DFT results

| formula | symmetry | system | method | remark | result |
|---|---|---|---|---|---|
| InRu₂Y₃ | #123 | uniaxial [100] strain of +2%, laterally clamped | PBEsol | - | density of states within about 0.2 eV of the Fermi level 0.538 states/eV per atom; energy relative to the unstrained cell 4.119 meV/atom; uniaxial stress, positive in tension 3.091 GPa |
| NbMoHf | #156 | - | PET-OMAD-S (machine-learned potential) | - | volume 17.7 Å³ per atom |
| ZrCaSiGeO₇ | #1 | (001) plane strained biaxially by -0.8% | SG4 | - | energy relative to the unstrained cell 1.265 meV/atom; mean in-plane stress, positive in tension -1.686 GPa |
| CrAlF6 | R-3 | - | HLE16 | - | magnetic moment 0.38 μB per atom |
| BaYSe2Cl | P4/mmm | - | r²SCAN | - | formation energy -2.31 eV per atom |
| Sn₅Co₂Sc₄ | #12 | constrained to the Y₄Co₂Sn₅ lattice | PBEsol | - | calculated band gap 0.00 eV |
| NiAs-type MgTe | P63/mmc | - | LDA (VWN) | - | electron effective mass 0.28 electron masses |
| Hf5Ga3 | P4/mmm | - | PET-OMat-S (machine-learned potential) | doubtful: it relaxed to a cell whose proportions differ from the given one's by over 8%; without LO-TO splitting | highest zone-center phonon 177 cm⁻¹ |
| PdV₅ | #12 | (001) plane strained biaxially by -2.25% | r²SCAN+rVV10 | - | volume 13.0 Å³ per atom |
| Ba2Pd6GaAs | R-3m | -1% uniaxial strain along [0001] | PBEsol | - | volume 21.2 Å³ per atom |
| Zn₂CaCs₂S₄ | #12 | - | r²SCAN | - | volume 26.7 Å³ per atom |
| Pb2TiO4 | I4/mmm | at 12 GPa | RS-DDH | - | calculated smallest direct gap 2.405 eV |